DFT results

r2SCAN molecular dynamics gives the Al knock-on in AlAs [F-43m, No. 216] (with 4 As neighbours, 144 atoms per supercell, T = 0 K) (remark: not checked against measurements) an average displacement threshold energy for creating any lasting defect, over 6 random directions of 16.1 eV, a lowest displacement threshold among 10 trial directions, for any lasting damage of 8.69 eV, a mean displacement threshold energy for Frenkel pair creation, pair not necessarily involving the primary knock-on atom, averaged over 6 random recoil directions of 16.1 eV and a lowest displacement threshold energy (Frenkel pair of any atom, not necessarily the PKA) among 10 directions of 8.69 eV.